Simulation summary

We ran an optimally tuned hybrid (PBE-based, with a spin-orbit correction) on A-type La2O3 and found that its calculated E_g^dir − E_g (optimally tuned hybrid) is 0.13 eV.